First-principles data

At the r²SCAN+rVV10 level, Zr2SnS6 [C2/m] shows a mean electron mass of 0.62 m_e.
At the PET-OMAD-S (machine-learned potential) level, Ru6WNbSi4 [I4/mmm] shows a volume of 13.1 Å³/atom.
According to mBEEF, Ag2Na4BrCl5 [Cmmm] has an energy of formation of -1.57 eV/atom.
According to MACE-MPA-0 (machine-learned potential), PdTiHf [P4/nmm] has an elastic constant C44 of 62.65 GPa, a Poisson's ratio (Hill average) of 0.342, a longitudinal speed of sound in a polycrystal of 4.359 km/s, a transverse speed of sound in a polycrystal of 2.138 km/s and an elastic Debye temperature of 273.6 K.